r²SCAN gives BeCu2PbSe4 (space group Aem2) an enthalpy of formation of -0.4 eV per atom.
r²SCAN gives La2ZnSi (space group P4/mmm) an enthalpy of formation of -0.5 eV per atom.
MS1 predicts that Hf1 S6 Sn2 (space group #12) (remark: doubtful: it includes the strain energy of another functional's geometry) has an enthalpy of formation of -0.8 eV per atom.
PBEsol predicts that tetragonal La2CoO4 (space group #139) (remark: doubtful) has an enthalpy of formation of -2.7 eV per atom.
PET-OMat-S (machine-learned potential) predicts that Ga1 Pt1 S8 W4 (space group #216) has an enthalpy of formation of -0.5 eV per atom.
RPA@r2SCAN gives Be4 Fe1 Pb1 (space group #216) an enthalpy of formation of 0.3 eV per atom.
PBEsol predicts that Ba1 Cu1 P1 Se4 (space group #82) has an enthalpy of formation of -0.6 eV per atom.
r²SCAN gives CoIrNiSi6 (space group P3m1) an enthalpy of formation of -0.4 eV per atom.
r2SCAN+SOC gives Lu8AsP3Sb4 (space group I4/mmm) an enthalpy of formation of -1.4 eV per atom.
r²SCAN gives La1 Ni4 Si1 (space group #65) an enthalpy of formation of -0.5 eV per atom.
LDA gives ordered Hf0.5Ti0.5Fe2 (space group #164) (remark: doubtful: it includes the strain energy of another functional's geometry) an enthalpy of formation of -0.3 eV per atom.
RPA@r2SCAN gives LaSiO (space group R-3m) an enthalpy of formation of -2.2 eV per atom.
PBEsol predicts that ordered Cs1.5Rb0.25K0.25CuP (space group #8) has an enthalpy of formation of -0.3 eV per atom.
rev-vdW-DF2 predicts that ZnInN (space group P4/nmm) has an enthalpy of formation of 0.3 eV per atom.
WC predicts that MgSnSe2 (space group P4/nmm) (remark: doubtful: it includes the strain energy of another functional's geometry) has an enthalpy of formation of -0.8 eV per atom.
SevenNet-l3i5 (machine-learned potential) predicts that Nb1 V6 W1 (space group #123) has an enthalpy of formation of 0.0 eV per atom.
r²SCAN predicts that BaPbTa2O6 (space group P4/mmm) has an enthalpy of formation of -2.7 eV per atom.
LDA gives C2 Ga1 V3 (space group #194) (remark: doubtful: it includes the strain energy of another functional's geometry) an enthalpy of formation of -0.6 eV per atom.
r²SCAN gives Ce2Cu2O2TeS (space group Imma) an enthalpy of formation of -2.1 eV per atom.
r2SCAN+rVV10 gives PdInF6 (space group C2/m) an enthalpy of formation of -2.0 eV per atom.
PBEsol gives Co6 Rh1 (space group #12) an enthalpy of formation of 0.1 eV per atom.
PBEsol gives ordered AuCd0.5Zn0.5 (space group #123) (started as Cmmm) an enthalpy of formation of -0.2 eV per atom.
r²SCAN gives ordered WSe0.25Te1.75 (space group #6) (remark: doubtful: it includes the strain energy of another functional's geometry) an enthalpy of formation of -0.1 eV per atom.
PET-OMAD-S (machine-learned potential) predicts that As3 Cd1 In2 P1 Sn1 (space group #1) has an enthalpy of formation of -0.1 eV per atom.